Calculated properties

Within HSE06, In replacing one Sn atom in isolated 1L puckered SnSe (remark: such values missed their lab check) is found to have a transition level ε(+/-) measured from the VBM of 0.66 eV, a transition level ε(+/-) measured down from the CBM of 0.94 eV and an ε(+1/-1) − E_vac of -4.12 eV.